{"compound": "CsCl-type LaZn (110)", "system": "13.3 Å film", "method": "r²SCAN", "work function Φ [eV]": 3.08}
{"compound": "Bi2Te3-type In₂Te₃", "system": "ultrathin sheet, 3 layers", "method": "PBE+D3(BJ)", "remark": "doubtful", "D(E) averaged from about 0.2 eV below to about 0.2 eV above EF [states/eV per atom]": 0.326}